{"compound": "PdHF₆", "space_group": "C2/m", "system": "(001) plane strained biaxially by +1.5%", "method": "optB88-vdW", "mean atomic volume [Å³/atom]": 11.8}
{"compound": "Bi₂Sr₂O₇", "space_group": "C2/m", "method": "DFT-r2SCAN", "remark": "doubtful", "harmonic mean of the directional hole effective masses [m_e]": 2.760}
{"compound": "TlSc₂Se", "space_group": "R3m", "method": "PET-MAD-S 1.6 (machine-learned potential)", "mean atomic volume [Å³/atom]": 22.7}
{"compound": "Ti7In", "space_group": "Cmmm", "system": "at 3 GPa", "method": "DFT-PBEsol", "density of states N(E) averaged over approximately E_F ± 0.2 eV [states/eV per atom]": 1.310}
{"compound": "GaMn₄C₂As", "space_group": "P6̄m2", "system": "at 1.5 gigapascals", "method": "DFT-PBEsol", "optical reflectance for 589 nm light [%]": 51.73, "RI at 589 nm": 3.663, "extinction coefficient at 589 nm": 2.934, "RI at 193 nm": 1.494, "extinction coefficient at 193 nm": 2.708}
{"compound": "C5H3At2N", "space_group": "Fmm2", "method": "PET-MAD-S 1.6+D3(BJ) (machine-learned potential)", "remark": "without LO-TO splitting", "highest-frequency Γ mode without LO–TO splitting [1/cm]": 3182}
{"compound": "YHfGe", "space_group": "P4/nmm", "method": "DFT-r2SCAN", "mean atomic volume [Å³/atom]": 22.8}
{"compound": "NbLu₂LiO₆", "space_group": "P2₁/c", "system": "(010) plane strained biaxially by -0.8%", "method": "SevenNet-l3i5 (machine-learned potential)", "mean atomic volume [Å³/atom]": 11.9}